## formation of Mo(NH2)I* and H* from Mo(NH3)I* on the Mo/N-terminated β-Mo2N(001) slab
rev-vdW-DF2 results
remark: this method missed its lab check
barrier height from the adsorbed reactant to the transition state: 0.78 eV

## the reaction CHC(C)CH* → CHCC* + CH* on Mo(111)
optB88-vdW//rev-vdW-DF2 results
remark: the same calculation in rev-vdW-DF2 missed its lab check; the barrier may be too low, as DFT didn't follow the whole path
barrier height from the adsorbed reactant to the transition state: 0.79 eV

## bond scission of adsorbed Ir(CH2CHCH2) that gives Ir(CH2CHCH)* and H* on iridium (211)
optB88-vdW//rev-vdW-DF2 results
remark: the same calculation in rev-vdW-DF2 missed its lab check
barrier height from the adsorbed reactant to the transition state: 0.56 eV

## splitting of chemisorbed Al(CH3)2ClF into adsorbed Al(CH3)2F and a chlorine adatom on Al-terminated Al3Ti(110)
rev-vdW-DF2 results
remark: this method missed its lab check
barrier height from the adsorbed reactant to the transition state: 0.48 eV

## cleavage of adsorbed SiHCl3 into adsorbed SiCl3 and one H adatom on the Si-terminated (021) face of TiSi2 in the C49 structure (lattice constants ordered a < c < b)
optB88-vdW//rev-vdW-DF2 results
remark: the same calculation in rev-vdW-DF2 missed its lab check
barrier height from the adsorbed reactant to the transition state: 0.25 eV
transition-state energy relative to the gas-phase reactant: -0.20 eV

## bond scission of adsorbed AlH3I that gives AlH2I* and H* on copper (111)
RPBE//rev-vdW-DF2 results
remark: a bond is so stretched that an adsorbate may be little more than its pieces; the path may not begin at the reactant's pose; the saddle is mainly another motion than the bond's breaking
barrier height from the adsorbed reactant to the transition state: 0.03 eV

## dissociation of adsorbed HCHO into adsorbed CH2 and an adsorbed O atom on Ni-terminated δ-Ni2Si(100) (axes b < a < c)
r²SCAN+rVV10//rev-vdW-DF2 results
remark: the same calculation in rev-vdW-DF2 missed its lab check
barrier height from the adsorbed reactant to the transition state: 0.65 eV
transition-state energy relative to the gas-phase reactant: -0.65 eV

## dissociation of cyclic CH(SiH)CHCHCHCH* into (Cp)* + SiH* on Co/Si-terminated CoSi(100)
rev-vdW-DF2 results
remark: this method missed its lab check
barrier height from the adsorbed reactant to the transition state: 0.78 eV

## reaction Ru(PhEt)* → Ru(cyclo[C(CH2CH2)CHCHCHCHCH])* + H* on Ru(10-15), PhEt: ethylbenzene
r²SCAN+rVV10//rev-vdW-DF2 results
remark: the same calculation in rev-vdW-DF2 missed its lab check
barrier height from the adsorbed reactant to the transition state: 0.46 eV

## Si2Cl6* → 2 SiCl3* on the Si-terminated IrSi(011) surface (b < a < c)
RPBE//rev-vdW-DF2 results
remark: only an estimate, as no saddle converged; the reactant is unbound in this method, so this means little
barrier height from the adsorbed reactant to the transition state: 1.14 eV

## the reaction SiHBr* → SiH* + Br* on Si-terminated tetragonal WSi2(112)
r²SCAN+rVV10//rev-vdW-DF2 results
remark: the same calculation in rev-vdW-DF2 missed its lab check; the surface itself rearranges
barrier height from the adsorbed reactant to the transition state: 0.18 eV

## the reaction Hf(NH2)Br* → Hf(NH2)* + Br* on Hf/N-terminated HfN(100)
optB88-vdW//rev-vdW-DF2 results
remark: the same calculation in rev-vdW-DF2 missed its lab check; the program warned about an electronic state; the top lies below the separated reactants or products
barrier height from the adsorbed reactant to the transition state: 0.92 eV

## the reaction AlH(CH3)Cl* → Al(CH3)Cl* + H* on Al-terminated Al3Ta(110)
rev-vdW-DF2 results
remark: this method missed its lab check; the top lies below the separated reactants or products
barrier height from the adsorbed reactant to the transition state: 0.46 eV
transition-state energy relative to the gas-phase reactant: -1.55 eV

## the reaction Cu(CH3N(CH3)CH2CH(CH2)O)* → Cu* + CH3N(CH3)CH2CH(CH2)O* on Al-terminated θ-CuAl2(001)
r²SCAN+rVV10//rev-vdW-DF2 results
remark: the same calculation in rev-vdW-DF2 missed its lab check
barrier height from the adsorbed reactant to the transition state: 0.54 eV

## H2O(a) → OH(a) + H(a) on the Rh(111) surface with a preadsorbed oxygen density of 7.9 atoms/nm², supercell area of 1.01 nm²
r²SCAN+rVV10//rev-vdW-DF2 results
remark: the same calculation in rev-vdW-DF2 missed its lab check on clean surfaces' barriers; the layer rearranges into a higher form than its reference, and a lower one may exist; the barrier may be too high, as the path starts above the reactants' lowest state; the search may have missed a lower arrangement of the layer; the slab's lower magnetic state isn't used
barrier height from the adsorbed reactant to the transition state: 2.19 eV
reverse reaction barrier with respect to separately adsorbed products: 1.30 eV

## dissociation of adsorbed SiH2Cl2 into adsorbed SiHCl2 and H on the Ni/Si-terminated NiSi(111) surface
r²SCAN+rVV10//rev-vdW-DF2 results
remark: the same calculation in rev-vdW-DF2 missed its lab check
barrier height from the adsorbed reactant to the transition state: 0.16 eV
transition-state energy relative to the gas-phase reactant: -0.26 eV

## scission of BBB* into B2* and B* on the (011) face of PtSi terminated by Si (axes b < a < c)
optB88-vdW//rev-vdW-DF2 results
remark: the same calculation in rev-vdW-DF2 missed its lab check; the surface itself rearranges
barrier height from the adsorbed reactant to the transition state: 1.20 eV

## reaction Al(Me-amd)(CH3)* → Al(CH3)* + Me-amd* on Ni(111), Me-amd: N,N'-dimethylacetamidinate
r²SCAN+rVV10//rev-vdW-DF2 results
remark: the same calculation in rev-vdW-DF2 missed its lab check
barrier height from the adsorbed reactant to the transition state: 0.34 eV

## the reaction CO* → C* + O* on Si-terminated CoSi2(111)
r²SCAN+rVV10//rev-vdW-DF2 results
remark: the same calculation in rev-vdW-DF2 missed its lab check; the surface itself rearranges; a much lower path may exist
barrier height from the adsorbed reactant to the transition state: 2.27 eV
transition-state energy relative to the gas-phase reactant: 0.52 eV

## the reaction NH2NH* → NH2N* + H* on W(110)
rev-vdW-DF2 results
remark: this method missed its lab check
barrier height from the adsorbed reactant to the transition state: 1.07 eV

## CF* → C* + F* on Co(0001)
RPBE//rev-vdW-DF2 results
barrier height from the adsorbed reactant to the transition state: 1.35 eV

## reaction Ta(NH3)Cp(CO)* → Ta(NH2)Cp(CO)* + H* on N-terminated ε-TaN(10-11)
RPBE//rev-vdW-DF2 results
remark: the barrier may be far too high, as the path may not begin at the reactant's lowest pose
barrier height from the adsorbed reactant to the transition state: 0.58 eV

## splitting of chemisorbed CNH2 into adsorbed CNH and a hydrogen adatom on Si-terminated Mo3Si(110)
rev-vdW-DF2 results
remark: this method missed its lab check
barrier height from the adsorbed reactant to the transition state: 1.12 eV

## CHCHCH* → C2H2* + CH* on Al/Ni-terminated NiAl(110)
rev-vdW-DF2 results
remark: this method missed its lab check
barrier height from the adsorbed reactant to the transition state: 0.96 eV

## Cl loss step SiCl2N(C(CH3)(NCH3))(CH3)* → SiClN(C(CH3)(NCH3))(CH3)* + Cl* on the Si-terminated RhSi(011) slab (MnP prototype, cell axes b < a < c)
rev-vdW-DF2 results
remark: this method missed its lab check
barrier height from the adsorbed reactant to the transition state: 0.04 eV

## surface decomposition of SiF2I* to SiF2* + I* on the Si termination of tetragonal-phase MoSi2(112)
optB88-vdW//rev-vdW-DF2 results
remark: the same calculation in rev-vdW-DF2 missed its lab check; further bonds break past the saddle
barrier height from the adsorbed reactant to the transition state: 0.68 eV

## reaction Rh(Cp)* → Rh* + (Cp)* on Al/Rh-terminated RhAl(110)
r²SCAN+rVV10//rev-vdW-DF2 results
remark: the same calculation in rev-vdW-DF2 missed its lab check; a much lower path may exist; DFT didn't follow the whole path
barrier height from the adsorbed reactant to the transition state: 1.97 eV

## the reaction tmm* → CH2C(CH)CH2* + H* on Ru/Si-terminated CsCl-type RuSi(110), tmm: trimethylenemethane
rev-vdW-DF2 results
remark: this method missed its lab check
barrier height from the adsorbed reactant to the transition state: 1.08 eV

## Ti(HBr)(NH2)Br* → Ti(NH2)Br* + HBr* on N/Ti-terminated TiN(100)
optB88-vdW//rev-vdW-DF2 results
remark: the same calculation in rev-vdW-DF2 missed its lab check; freeing the products takes more than this barrier; a reactant or product has no intact minimum
barrier height from the adsorbed reactant to the transition state: 0.11 eV

## Cl loss from adsorbed ScCl3 to give ScCl2* and Cl* on the Al/Sc termination of Al3Sc(111) after preadsorption of 10.3 H atoms nm⁻², supercell area of 1.16 nm²
optB88-vdW//rev-vdW-DF2 results
remark: the same calculation in rev-vdW-DF2 missed its lab check on clean surfaces' barriers; the barrier may be far too high, as the path may not begin at the reactant's lowest pose; the layer rearranges into a higher form than its reference, and a lower one may exist
barrier height from the adsorbed reactant to the transition state: 0.82 eV
transition-state energy relative to the gas-phase reactant: -1.83 eV
ΔΔE_TS (covered − clean, each vs. gas phase): 0.51 eV

## reaction Ru(tmm)* → Ru(CH2C(CH)CH2)* + H* on Al-terminated RuAl(100), tmm: trimethylenemethane
optB88-vdW//rev-vdW-DF2 results
remark: the same calculation in rev-vdW-DF2 missed its lab check; the barrier may be too low, as DFT didn't follow the whole path
barrier height from the adsorbed reactant to the transition state: 1.74 eV